First-principles data

ωB97X-D3(BJ) run on gaseous Y(SH)2⁻, singlet, anion of: bis(sulfanyl)yttrium finished: Hirshfeld atomic charge of Y = -0.13 e, net Hirshfeld charge of each SH group = -0.43 e
ωB97X-D3(BJ) run on gaseous YMe3, name: trimethylyttrium finished: Hirshfeld atomic charge of Y = 0.94 e, Hirshfeld fragment charge per coordinated methyl group = -0.31 e
ωB97X-D3(BJ) run on gaseous YCl3(NH3)⁺, doublet, cation of: amminetrichloroyttrium finished: Hirshfeld atomic charge of Y = 0.88 e, Hirshfeld q_min(Cl) = -0.22 e, most positive stockholder (Hirshfeld) charge of any Cl atom = -0.01 e, sum of Hirshfeld atomic charges over the NH3 ligand = 0.36 e, Hirshfeld atomic spin population of yttrium = 0.01, lowest integrated spin density on a single Cl atom (Hirshfeld partitioning) = 0.00
ωB97X-D3(BJ) run on gaseous YCl3(OH2)⁻, doublet, anion of: aquatrichloroyttrium finished: Hirshfeld atomic charge of Y = 0.14 e, Hirshfeld q_min(Cl) = -0.41 e, most positive stockholder (Hirshfeld) charge of any Cl atom = -0.40 e, Hirshfeld charge on the aqua ligand = 0.06 e, Hirshfeld atomic spin population of yttrium = 0.92, Hirshfeld spin population ρ_spin of each Cl = 0.02
ωB97X-D3(BJ) run on gaseous Y(SH)3⁻, doublet, anion of: tris(sulfanyl)yttrium finished: Hirshfeld atomic charge of Y = 0.17 e, least positive Hirshfeld charge on one sulfanyl ligand = -0.39 e, most positive Hirshfeld charge on one sulfanyl ligand = -0.38 e, Hirshfeld atomic spin population of yttrium = 0.86, lowest Hirshfeld spin population on one sulfanyl ligand = 0.02, highest Hirshfeld spin population on one sulfanyl ligand = 0.06
ωB97X-D3(BJ) run on gaseous YBr2(NH2)⁺, doublet, cation of: amidodibromoyttrium finished: Hirshfeld atomic charge of Y = 1.02 e, Hirshfeld q_min(Br) = -0.15 e, most positive stockholder (Hirshfeld) charge of any Br atom = -0.11 e, Hirshfeld fragment charge of the amide (NH2) ligand = 0.23 e, Hirshfeld atomic spin population of yttrium = 0.01, lowest integrated spin density on a single Br atom (Hirshfeld partitioning) = 0.00
ωB97X-D3(BJ) run on gaseous Y(SH)⁺, doublet, cation of: (sulfanyl)yttrium finished: Hirshfeld atomic charge of Y = 1.08 e, Hirshfeld (stockholder) charge of the sulphanyl (SH) ligand = -0.08 e, Hirshfeld atomic spin population of yttrium = 0.97, Hirshfeld spin population on the sulfanyl ligand = 0.03
ωB97X-D3(BJ) run on gaseous YOCl⁺, doublet, cation of: chlorooxoyttrium finished: Hirshfeld atomic charge of Y = 1.39 e, Hirshfeld atomic charge of O = -0.24 e, Hirshfeld atomic charge of Cl = -0.15 e, Hirshfeld atomic spin population of yttrium = 0.04, Hirshfeld atomic spin population of oxygen = 0.93, Hirshfeld atomic spin population of chlorine = 0.02